HfC (110) (rock salt type) covered by Cr (110) by r²SCAN+rVV10 => interface distance d_int 1.58 Å
Al(001) on CoSi(001) (FeSi structure) by r²SCAN+rVV10 => interface distance d_int 1.69 Å
YF₃ (001) (β-YF3 type) covered by Mo (110) by r²SCAN+rVV10 => interface distance d_int 2.07 Å
Rh(001) on PbWO4(101) (scheelite structure) by r²SCAN+rVV10 => interface distance d_int 2.10 Å
Cu(111) on La2SiO5(100) (X1 oxyorthosilicate structure) by r²SCAN+rVV10 => interface distance d_int 2.21 Å
LaAlO₃ (11−20) (rhombohedral perovskite type) covered by RuAl (110) by r²SCAN+rVV10 => interface distance d_int 1.61 Å
WO₃ (010) (monoclinic tungsten trioxide type) covered by Au (001) by r²SCAN+rVV10 => interface distance d_int 1.88 Å
Co(0001) on CdF2(111) (fluorite structure) by r²SCAN+rVV10 => interface distance d_int 2.13 Å
Ga₂O₃ (010) (β-gallia structure) covered by Rh (001) by r²SCAN+rVV10 => interface distance d_int 1.52 Å
CaF₂ (110) (fluorite type) covered by Ti (0001) by r²SCAN+rVV10 => interface distance d_int 2.21 Å
BaF₂ (111) (fluorite type) covered by Sn (100) by r²SCAN+rVV10 => interface distance d_int 2.50 Å
Al(001) on YAlO3(100) (orthorhombic perovskite structure) by r²SCAN+rVV10 => interface distance d_int 1.84 Å
GaN (10−10) (wurtzite type) covered by Au (111) by r²SCAN+rVV10 => interface distance d_int 2.24 Å
LaInO₃ (010) (orthorhombic perovskite type) covered by Pd (001) by r²SCAN+rVV10 => interface distance d_int 1.69 Å
Al3Sc(111) on LaInO3(100) (orthorhombic perovskite structure) by r²SCAN+rVV10 => interface distance d_int 0.87 Å
Pb(111) on TiO2(101) (rutile structure) by r²SCAN+rVV10 => interface distance d_int 2.56 Å
BaF₂ (111) (fluorite type) covered by Pb (001) by r²SCAN+rVV10 => interface distance d_int 2.98 Å
LiYF₄ (112) (scheelite type) covered by Ir (001) by r²SCAN+rVV10 => interface distance d_int 2.11 Å
Pt3Sn(111) on C(111) (diamond structure) by r²SCAN+rVV10 => interface distance d_int 2.10 Å
Nb₂O₅ (100) (B-type pentoxide type) covered by Pt (111) by r²SCAN+rVV10 => interface distance d_int 2.04 Å
Mo₂C (101) (ζ-Fe2N type) covered by NiAl (110) by r²SCAN+rVV10 => interface distance d_int 1.90 Å
CeO₂ (111) (fluorite type) covered by Os (0001) by r²SCAN+rVV10 => interface distance d_int 1.97 Å
HfO₂ (100) (polar orthorhombic hafnia structure) covered by Fe (110) by r²SCAN+rVV10 => interface distance d_int 1.48 Å
Y₂O₃ (110) (bixbyite type) covered by Cr (110) by r²SCAN+rVV10 => interface distance d_int 1.49 Å
ZrO₂ (101) (tetragonal zirconia structure) covered by TiAl (101) by r²SCAN+rVV10 => interface distance d_int 1.20 Å
Si₃N₄ (0001) (β-silicon nitride structure) covered by Au (001) by r²SCAN+rVV10 => interface distance d_int 1.94 Å
Y₂SiO₅ (−111) (X2 oxyorthosilicate type) covered by Pd (001) by r²SCAN+rVV10 => interface distance d_int 1.66 Å
HfSiO₄ (101) (zircon type) covered by Mo (110) by r²SCAN+rVV10 => interface distance d_int 2.11 Å
GaPO₄ (01−12) (berlinite type) covered by Cd (0001) by r²SCAN+rVV10 => interface distance d_int 2.20 Å
TiO₂ (100) (rutile structure) covered by Ni (111) by r²SCAN+rVV10 => interface distance d_int 1.61 Å
La₂O₃ (0001) (A-type sesquioxide type) covered by W (110) by r²SCAN+rVV10 => interface distance d_int 1.49 Å
Sr-terminated SrVO₃ (001) (cubic perovskite type) covered by Al (111) by r²SCAN+rVV10 => interface distance d_int 2.46 Å